First-principles data

PBEsol+DMFT run on CoPdNi (space group Imm2), +1.6% biaxial strain in the (001) plane finished: calculated energy gap = 0.0 eV
PBEsol+D3(BJ) run on orthorhombic In2AlBAs4 (space group Amm2) finished: calculated energy gap = 0.0 eV
PBEsol+DMFT run on orthorhombic HfZrTi6N8 (space group Fmmm) finished: calculated energy gap = 0.0 eV
HSE06 run on tetragonal KAu2P (space group I-42d), (001) plane strained biaxially by -1.5% (remark: doubtful) finished: calculated energy gap = 1.3 eV
MS1 run on monoclinic Ni4Cu3In3 (space group P2/m) (remark: doubtful: the cell isn't fully relaxed) finished: calculated energy gap = 0.0 eV
LDA run on rhombohedral SnS2 (space group R-3m) finished: calculated energy gap = 1.2 eV [measured: SnS2 (hexagonal, P-3m1): band gap = 2.22 eV (300 K)]
PBEsol run on In2NBi (space group P3m1), on the lattice of In2NSb finished: calculated energy gap = 0.0 eV
HSEsol run on γ-SeO2 (space group Pmc21), -3% biaxial strain in the (001) plane finished: calculated energy gap = 5.1 eV
HISS run on monoclinic Au3Ag7 (space group C2/m) finished: calculated energy gap = 0.0 eV
HSE06 run on monoclinic Si2H7NS (space group Cc), (001) in-plane biaxial strain of +1.5%, no out-of-plane cell relaxation finished: calculated energy gap = 4.0 eV
rSCAN run on trigonal Zr3TiBi4 (space group P3m1) finished: calculated energy gap = 0.0 eV
r2SCAN+D3(BJ) run on hexagonal TaS2 (space group P-6m2) finished: calculated energy gap = 0.0 eV
r2SCAN run on Be8HfTi3 (space group Fmmm), on the lattice of Be8HfZr3 finished: calculated energy gap = 0.0 eV
PBEsol run on monoclinic NbP2 (space group C2/m), (001) plane strained biaxially by +1% finished: calculated energy gap = 0.0 eV
WC run on rhombohedral CoRh3As4S4 (space group R3) finished: calculated energy gap = 0.9 eV
PBEsol run on tetragonal Cu2NiAl3 (space group P4/mmm) finished: calculated energy gap = 0.0 eV